Calculated properties

When tetragonal CdMnP (space group No. 129) is calculated with hybrid DFT (HSE06), the lowest optical phonon at the zone centre (negative if imaginary) is 64.67 cm⁻¹.